Calculated properties

compound & functional & remark & result \\
\hline
the gas-phase reaction Hf(NiPr2)(OMe)3 → Hf(OMe)3 + NiPr2 & PBE0-D3(BJ) & not checked against measurements & molar reaction entropy Δ_rS_m at 298 K and 1 bar 207 J/(mol K) \\
the gas-phase oxygen transfer WCp2 + N2O → WOCp2 + N2 & ωB97X-D3(BJ) & - & reaction entropy change ΔS at 298 K and a pressure of 1 bar -7.0 J/(mol K); zero-point vibrational energy contribution to the heat of reaction 0.4 kJ/mol \\
the gas-phase protolysis SiBr4 + CH3CH(CH3)OH → SiBr3OCH(CH3)2 + HBr & ωB97X-D3(BJ) & - & reaction entropy change ΔS at 298 K and a pressure of 1 bar -20.3 J/(mol K); zero-point vibrational energy contribution to the heat of reaction -9.8 kJ/mol \\